DFT results

rev-vdW-DF2 run on O adatom on Al/Ir-terminated IrAl(110) pre-dosed with Al at 11.7 nm⁻², supercell area of 1.02 nm² finished: sum of net atomic Bader charges over the adsorbate = -1.78 e, adsorbate-induced work function change = -0.11 eV, wavenumber of the stiffest harmonic adsorbate mode = 457 cm⁻¹